First-principles data

sapphire (alumina), Pb_Al | DD-RSH-CAM (remark: a charge may not be stable; this method missed its lab check on levels) | zero phonon line (hole capture at charge 0): 5.53 eV | relaxation energy (hole capture at charge 0): 1.54 eV | mean phonon energy (hole capture at charge 0): 79 meV | lower bound on the Huang Rhys factor (hole capture at charge 0): 19.4 | classical barrier to nonradiative capture (hole capture at charge 0): 2.58 eV | emission peak if radiative (hole capture at charge 0): 3.98 eV
IGZO in P2/m, monoclinic, F_i-H_i, Ga and Zn ordered in rows, charge +1, spin 1/2, about C1 symmetry, nucleus: O with 1 Ga at 1.91 Å and 2 Zn at 2.01 to 2.02 Å, with the most spin | r²SCAN on HSE06 geometries (remark: a lower, rearranged state exists) | quadrupole coupling eQVzz/h of ¹⁷O: -7.02 MHz | net spin on the atom (in its Voronoi cell): 0.532 electrons
P42/nmc-phase ZrO2 with 6.25% La and 3.12% Si cation substitution, compensated by vacancies on 1.56% of the O sites, fully relaxed, single Zr29La2SiO63 SQS | hybrid DFT (HSE06) (remark: the same calculation in r2SCAN+rVV10 missed its lab check) | mean static permittivity (at fixed strain): 38.8 | lowest principal static permittivity (at fixed strain): 21.7 | middle principal static permittivity (at fixed strain): 45.8 | highest principal static permittivity (at fixed strain): 48.9
silyl-transfer reaction TiI4 + Si2Cl6 → Ti(SiCl3)I3 + SiCl3I in the gas phase | r²SCAN-D4//ωB97X-D3(BJ) (remark: not checked against measurements) | reaction enthalpy at 298 K: 92.3 kJ/mol
bare (100) face of TiN, reaction NMe3 → C3H8N* + H* (by C-H scission, on the surface's metal atoms; NMe3 = trimethylamine), 1.16 nm² surface unit cell | rev-vdW-DF2//r²SCAN+rVV10 (remark: r2SCAN+rVV10 missed its lab check on barriers) | activation barrier (from the adsorbed state): 1.89 eV | transition-state energy (relative to the separated reactants): 0.92 eV
amorphous In-Ga-Zn oxide (In:Ga:Zn = 10:1:1), In atom (bonded to 6 O; to 5 O without the defect; 2.68 Å from the defect) at interstitial H (charge -1; as a hydroxyl; nearest metals Zn at 2.5 Å, In at 2.6 Å, In at 2.7 Å, In at 3.4 Å and In at 3.6 Å) | DFT (r2SCAN) (remark: such values missed their lab check, which had only other elements; a learned potential made the glass; it may ionize in a larger cell; metals trap two of the electrons, and in HSE06 such forms are almost never as stable as charge +1; includes a lasting rearrangement of the glass) | quadrupole coupling C_Q of ¹¹⁵In: -296 MHz | field-gradient asymmetry η: 0.40
diamond cubic Si in Fd-3m, interstitial F next to interstitial O, charge +1, C1 but nearly Cs symmetry, local vibrational mode: the 2nd highest of 3 | DFT (r2SCAN) | isotope shift of the harmonic wavenumber (¹⁸O in place of ¹⁶O at the defect's O): -10.7 cm-1
the aqueous cleavage of the W-O bond of WO2(OH)-OWO2OH (a cluster model of WO3) by F⁻, 3 further explicit waters, etchant at 1 mol/L, a path on which the metal first binds the new group | ωB97M-V/C-PCM//B3LYP-D4 (remark: this method missed its lab check; the change with temperature is unreliable; the metal has fewer neighbors than in many solids, so may react far more easily than its film; the metal may hold too few waters; ωB97M-V's barriers on metals are below measured ones; forms with a further bridge, which can be much lower, were left out) | log10 of the Eyring rate per bond in s⁻¹ (80 °C, 1 mol/L of etchant): 5.5
palladium silicide in P-62m, hexagonal, V_Si | r²SCAN + transition-state theory with r²SCAN vibrations (remark: this method missed its lab check on diffusion in compounds; the barrier is too low for transition-state theory; the vibrations may not be converged with the k-points; the crystal distorts easily, so it may depend on the cell; may be far off, as the crystal is nearly unstable) | log10 of the defect's own diffusion coefficient in cm²/s at 300 °C (along c): -3.2
one Hf atom on substrate-free monolayer 1H-MoS2 with an isolated O_S point defect in the top S sublayer | HSE06+rVV10 on r²SCAN+rVV10 geometries (remark: not checked against measurements; from below, a trap on the path costs more to leave; assumes that the spin changes freely) | barrier to pass through the sheet from where it lands (from above): 2.19 eV | barrier to pass through the sheet from where it lands (from below): 0.21 eV
gaseous BiF5⁻, doublet, anion of: bismuth pentafluoride | ωB97X-D3(BJ) | Hirshfeld charge on the Bi atom: 0.71 e | least positive Hirshfeld charge on one F atom: -0.35 e | most positive Hirshfeld charge on one F atom: -0.34 e | Hirshfeld spin population on the Bi atom: 0.24 | lowest Hirshfeld spin population on one F atom: 0.14 | highest Hirshfeld spin population on one F atom: 0.16
CH3CHNHCH3 adsorbed at the Ni-terminated (100) face of δ-Ni2Si, with axes b < a < c | r²SCAN+rVV10//rev-vdW-DF2 (remark: the same calculation in rev-vdW-DF2 missed its lab check) | formation energy (against CH4(g), NH3(g) and H2(g)): 1.77 eV
α-cristobalite SiO2(101) with 4.9 Q³ silanols/nm², Cl atom (bonded to Al; accepting an H bond from O; one of 2 alike) of intact adsorbed AlMeCl2, surface concentration Γ = 0.61 nm⁻² | r²SCAN ΔSCF on r²SCAN+rVV10 geometries (remark: its lab check passed, but had no case like this) | core-level Cl 2p3/2 binding energy (from the vacuum level of the adsorbate-free surface, calibrated to one measured line): 204.81 eV
gas-phase oxidative addition CoCp(CO) + CH4 → CoH(CH3)Cp(CO) | CCSD(T)//ωB97X-D3(BJ) (remark: the same calculation in ωB97M-V missed its lab check on transition metals' reaction enthalpies; a large T1 diagnostic; a species has a lower, rearranged form; a species is a high-lying singlet, not what would really form) | reaction enthalpy at 298 K: -8.0 kJ/mol
gas-phase dissociative electron attachment e⁻ + SbH2Et → SbHEt + H⁻ | r²SCAN-D4//ωB97X-D3(BJ) (remark: not checked against measurements) | thermochemical threshold energy at 0 K: 2.06 eV
the gas-phase dissociation SnMe3(Me-amd) → SnMe2(Me-amd) + CH3, Me-amd: N,N'-dimethylacetamidinato | B2GP-PLYP-D3(BJ)//ωB97X-D3(BJ) (remark: not checked against measurements) | bond dissociation energy at 0 K: 2.84 eV